PBE gives SnMg2Ge5O8 (space group Pm) (remark: doubtful: it includes the strain energy of another functional's geometry) a formation energy referenced to the P21/m phases of MgSn3O4 and MgGe3O4 of 0.599 meV atom⁻¹.